{"compound": "a free-standing (010) film of 6 cation layers cut from monoclinic (P21/c) HfO2", "system": "with 1 HCl taken up on each face per 26 Å² cell", "method": "r²SCAN+rVV10", "remark": "not checked against measurements", "change from the bulk in the spacing between cation layers 1 and 2 (counted from the surface, mean of both faces) [%]": 0.0, "change from the bulk in the spacing between cation layers 2 and 3 (counted from the surface, mean of both faces) [%]": 0.2, "change from the bulk in the spacing between cation layers 3 and 4 (counted from the surface, mean of both faces) [%]": -0.2}
{"compound": "substrate-free ZrO2 film 6 cation layers thick, cut parallel to the (100) plane of the antipolar Pbca crystal", "system": "hkl in the 10.1 × 5.3 × 5.1 Å cell setting, 2 H2O/27 Å² adsorbed on each face", "method": "r²SCAN+rVV10", "remark": "not checked against measurements", "change from the bulk in the spacing between cation layers 1 and 2 (counted from the surface, mean of both faces) [%]": -0.1, "change from the bulk in the spacing between cation layers 2 and 3 (counted from the surface, mean of both faces) [%]": -0.1, "change from the bulk in the spacing between cation layers 3 and 4 (counted from the surface, mean of both faces) [%]": 0.1}
{"compound": "a free-standing (-101) film of 12 cation layers cut from monoclinic (P21/c) Hf0.5Zr0.5O2", "system": "Hf and Zr in alternate planes, bare", "method": "r²SCAN+rVV10", "remark": "this method missed its lab check", "change from the bulk in the spacing between cation layers 1 and 2 (counted from the surface, mean of both faces) [%]": -9.6, "change from the bulk in the spacing between cation layers 2 and 3 (counted from the surface, mean of both faces) [%]": -1.6, "change from the bulk in the spacing between cation layers 3 and 4 (counted from the surface, mean of both faces) [%]": 1.0, "change from the bulk in the spacing between cation layers 4 and 5 (counted from the surface, mean of both faces) [%]": -0.8, "change from the bulk in the spacing between cation layers 5 and 6 (counted from the surface, mean of both faces) [%]": -0.2, "change from the bulk in the spacing between cation layers 6 and 7 (counted from the surface, mean of both faces) [%]": 0.1}
{"compound": "substrate-free TiO2 film (tetragonal rutile, P42/mnm) with (100) orientation and 3 layers of cations", "system": "clean surface", "method": "r²SCAN+rVV10", "remark": "this method missed its lab check", "change from the bulk in the spacing between cation layers 1 and 2 (counted from the surface, mean of both faces) [%]": -1.9}
{"compound": "substrate-free SnO2 film (tetragonal rutile, P42/mnm) with (101) orientation and 6 layers of cations", "system": "surface loading of 1 NH3 for every 27 Å² of each face", "method": "r²SCAN+rVV10", "remark": "not checked against measurements", "change from the bulk in the spacing between cation layers 1 and 2 (counted from the surface, mean of both faces) [%]": -1.5, "change from the bulk in the spacing between cation layers 2 and 3 (counted from the surface, mean of both faces) [%]": 0.5, "change from the bulk in the spacing between cation layers 3 and 4 (counted from the surface, mean of both faces) [%]": -0.2}
{"compound": "free-standing rs-ZnO(110) (bulk space group Fm-3m, thickness of 9 cation layers)", "system": "clean surface", "method": "r²SCAN+rVV10", "remark": "this method missed its lab check", "change from the bulk in the spacing between cation layers 1 and 2 (counted from the surface, mean of both faces) [%]": -14.2, "change from the bulk in the spacing between cation layers 2 and 3 (counted from the surface, mean of both faces) [%]": 8.5, "change from the bulk in the spacing between cation layers 3 and 4 (counted from the surface, mean of both faces) [%]": -3.0, "change from the bulk in the spacing between cation layers 4 and 5 (counted from the surface, mean of both faces) [%]": 1.0}
{"compound": "2-cation-layer free-standing (0001) slab of hexagonal wurtzite AlN (P63mc)", "system": "2×2 in-plane cell, positive termination decorated with F⁻ and negative termination with H⁺, 3 of each per 33 Å²", "method": "r²SCAN+rVV10", "remark": "not checked against measurements", "change from the bulk in the spacing between cation layers 1 and 2 (counted from the polarization's positive face) [%]": 0.1}
{"compound": "freestanding (11-20)-oriented α-Al2O3 (corundum structure, R-3c) film 6 cation layers thick", "system": "reference cell for hkl: 4.8 × 4.8 × 13.0 Å, O → NH substitutions per face: 2 per 36 Å²", "method": "r²SCAN+rVV10", "remark": "not checked against measurements", "change from the bulk in the spacing between cation layers 1 and 2 (counted from the surface, mean of both faces) [%]": -2.5, "change from the bulk in the spacing between cation layers 2 and 3 (counted from the surface, mean of both faces) [%]": 0.5, "change from the bulk in the spacing between cation layers 3 and 4 (counted from the surface, mean of both faces) [%]": 0.0}
{"compound": "freestanding 6-cation-layer (001) slab cleaved from bulk C2/m β-Ga2O3", "system": "planes indexed in a 12.2 × 3.0 × 5.8 Å lattice, (2×1) surface mesh, loading of 1 NH3/37 Å² on each face", "method": "r²SCAN+rVV10", "remark": "not checked against measurements", "change from the bulk in the spacing between cation layers 1 and 2 (counted from the surface, mean of both faces) [%]": 0.3, "change from the bulk in the spacing between cation layers 2 and 3 (counted from the surface, mean of both faces) [%]": 0.0, "change from the bulk in the spacing between cation layers 3 and 4 (counted from the surface, mean of both faces) [%]": -0.2}
{"compound": "free-standing rs-MgO(100) (bulk space group Fm-3m, thickness of 5 cation layers)", "system": "clean surface", "method": "r²SCAN+rVV10", "remark": "this method missed its lab check", "change from the bulk in the spacing between cation layers 1 and 2 (counted from the surface, mean of both faces) [%]": -1.0, "change from the bulk in the spacing between cation layers 2 and 3 (counted from the surface, mean of both faces) [%]": 0.3}
{"compound": "freestanding (100) film of cubic-phase CeO2 (fluorite, space group Fm-3m) with a thickness of 5 cation layers", "system": "clean surface", "method": "r²SCAN+rVV10", "remark": "this method missed its lab check", "change from the bulk in the spacing between cation layers 1 and 2 (counted from the surface, mean of both faces) [%]": 1.3, "change from the bulk in the spacing between cation layers 2 and 3 (counted from the surface, mean of both faces) [%]": 0.4}